Calculated properties

Task: estimate the r²SCAN+rVV10 result for polar orthorhombic (Pca21) Hf$_{0.5}$Zr$_{0.5}$O$_2$ with Sc on 6.25% of the cation sites and compensating vacancies on 1.56% of the O sites ((001) film, biaxial strain ε = 0%, one quasi-random cation arrangement in a Hf$_{15}$Zr$_{15}$Sc$_2$O$_{63}$ cell).
Answer: mass density ρ 7.966 g cm⁻³ and effective frequency of the polar lattice vibrations 309 cm^-1

Q: What does r²SCAN+rVV10 give for monoclinic (P21/c) HfO2 with Ti on 6.25% of the cation sites (clamped to the polar phase's (111) plane at -1% biaxial strain, in its own lowest orientation, one quasi-random Hf30Ti2O64 cell) (remark: the monoclinic phase is strongly distorted)?
A: The mass density ρ is 9.808 g cm⁻³ and the effective frequency of the polar lattice vibrations is 300 cm^-1.

Q: What does r²SCAN+rVV10 give for P42/nmc tetragonal HfO$_2$ containing 3.12% aluminum and 3.12% niobium on the metal sites (fully relaxed Hf$_{30}$AlNbO$_{64}$ supercell, one special quasi-random structure) (remark: the tetragonal cell is distorted, and is tetragonal only on average)?
A: The mass density ρ is 10.200 g cm⁻³.

Q: What does r²SCAN+rVV10 give for polar orthorhombic (Pca21) HfO2 with Dy on 12.5% of the cation sites and compensating vacancies on 3.12% of the O sites (stress-free, one quasi-random Hf28Dy4O62 cell)?
A: The mass density ρ is 10.157 g cm⁻³ and the effective frequency of the polar lattice vibrations is 290 cm^-1.

Task: estimate the rev-vdW-DF2 result for solid Cu(C5H2F7N2)2 (C5H2F7N2 has SMILES N=C(C(F)=C([NH-])C(F)(F)F)C(F)(F)F) (molecular solid, P21/c, 4 f.u. per primitive cell).
Answer: ρ$_{calc}$ 2.182 g cm⁻³ and unique-axis lattice constant 12.872 Å

Task: estimate the rev-vdW-DF2 result for solid Al(C8H20N3)Cl2 (C8H20N3 has SMILES CN(C)CC[N-]CCN(C)C) (disordered molecular solid treated as ordered, P21/c symmetry, primitive cell of 4 formula units, packing assumed from the corresponding gallium compound).
Answer: ρ$_{calc}$ 1.332 g cm⁻³ and unique-axis lattice constant 13.546 Å

Task: estimate the rev-vdW-DF2 result for solid Nb2Br10 (molecular crystal, space group P-1, 1 formula unit per primitive cell).
Answer: ρ$_{calc}$ 4.432 g cm⁻³ and lowest zone-center optical phonon frequency 33 cm^-1

Q: What does PBEsol give for chemical (antisite) disorder in intermetallic Mo$_3$Al (Pm$\bar{3}$n) (chemical long-range order 0.89 on a scale from 0 for random to 1 for ordered)?
A: The ρ$_{calc}$ is 8.80 g cm⁻³ and the volume change relative to the perfect crystal with the same number of lattice sites (uncertainty at least 0.5 percentage points) is 0.5 %.